Calculated properties

Experiment gives undoped WSe2 (P63/mmc) a band gap of 1.2 eV (indirect). According to PBE+D3(BJ), a Cl dopant on a Se site (Cl_Se) in 2H-tungsten(IV) selenide [#194] (1 in 16) (remark: doubtful: the cell may not be fully relaxed) has a computed largest eigenvalue gap in the neighborhood of the Fermi level of 0.678 eV. At the PBE level, L12-ordered CuPt₃ shows a cell volume per atom of 14.8 Å^3/atom. At the PBE level, A15 vanadium-gallium [#223] shows a maximum atom-resolved spin moment of 0.202 μB. According to PET-OMat-S (machine-learned potential), the Heusler Co₂MnGa(110) surface (4.0 Å film) has a surface energy per unit area of 2.00 J m-2.